Q: What does HSE06 without dispersion (on r2SCAN+rVV10's structures) give for orthorhombic silicon phosphide [Cmc21] (scheme: MBD, parts: layers)?
A: The HSE06 interlayer binding energy without van der Waals correction is -1.4 meV/Å².

Task: estimate the HSE06 without dispersion (on r2SCAN+rVV10's structures) result for brucite magnesium hydroxide (scheme: MBD-FI, parts: layers).
Answer: HSE06 interlayer binding energy without van der Waals correction 9.1 meV/Å²